First-principles data

Co1 Fe5(11-20) (P-3m1), 4.0 Å film by vdW-DF2 => net spin moment 2.40 Bohr magnetons per atom
Mo1 N2 Nb1 (Pmma), neutral Mo monovacancy (VMo), 32-atom cell, from the pure elements by r²SCAN => defect formation energy 1.26 eV
Ge1 La8 P4 Se2 Si1 (P-1) by GGA-PBEsol => average nearest-neighbor distance around Si (CN = 6) 2.993 angstrom
GdAg2 (I4/mmm), Zr substituting for Gd, 1 in 9 by MACE-MPA-0 (machine-learned potential) => substitution energy 0.92 eV